First-principles data

| formula | space group | case | functional | remark | phonon mean free path Λ corresponding to a normalized cumulative thermal conductivity of 50% [nm] |
|---|---|---|---|---|---|
| ZnInGaO4 | R3m | Sb on In's site, ordered model, charge +2, no free-carrier scattering, 1e20 defects/cm³, 300 K, relaxation-time approximation | r2SCAN + T-matrix and Boltzmann transport | this method missed its lab check on dopants that give free carriers; the defect's scattering is probably a little low; the real, disordered material conducts heat much less well | 190 |